{"formula": "alpha-Al2O3", "sg": "R-3c", "case": "C on Al's site next to C on Al's site, in its lowest form at each charge", "xc": "DD-r²SCAN", "remark": "the supercell may bias an open shell's anisotropy; not checked against measurements", "formation energy shift per percent of tensile biaxial (001) strain, q = +4, at EF = EV [meV/%]": 358, "lowest slope of formation energy vs. tensile strain among defect orientations, uniaxial stress along [100], charge +4, Fermi level at the valence band maximum [meV/%]": 94, "strain coefficient of the formation energy (tension positive) for uniaxial loading along [100] with free lateral relaxation, most positive over orientations, charge +4, Fermi level at EV [meV/%]": 147}
{"formula": "InGaZnO4", "sg": "#10", "case": "(Li_{Zn} + Sn_{Ga}) complex, ordered cations, ground-state configuration in each charge state", "xc": "DD-r²SCAN", "remark": "the pair may not be bound; the supercell may bias an open shell's anisotropy; not checked against measurements", "formation energy shift per percent of tensile biaxial (001) strain, q = +2, at EF = EV [meV/%]": 69, "first derivative of the defect formation energy with respect to tensile strain, [100] uniaxial stress, q = +2, Fermi level pinned at the top of the valence band [meV/%]": 1}